First-principles data

| Compound | Case | Method | Remark | Result |
|---|---|---|---|---|
| C dangling bond (three Si back bonds) near the interface of SiO2 with the polar faces of 4H-SiC | 0.8 Å into the 4H-SiC from interface 2, the C face, (000-1), of 4H-SiC against SiO2, total charge +1, reaction: C-H → bare C + H in a nearby bond | DFT-HSE06 | one path at one site in one model; this method missed its lab check | energy of the transition state relative to the neutral passivated site alone and a hole at the valence edge of 4H-SiC 3.18 eV; energy of the final state relative to the neutral passivated site alone and a hole at the valence edge of 4H-SiC 2.36 eV |
| Si DB backed by three C atoms near the 4H-SiC(0001)/Al2O3 interface | 0.8 Å into the 4H-SiC from interface 1, the Si face, (0001), of 4H-SiC against Al2O3, total charge +1, reaction: Si-H → bare Si + H in a nearby bond | HISS | one path at one site in one model; no saddle lies above both ends; the same calculation in HSE06 missed its lab check | energy of the transition state relative to the neutral passivated site alone and a hole at the valence edge of 4H-SiC 2.05 eV |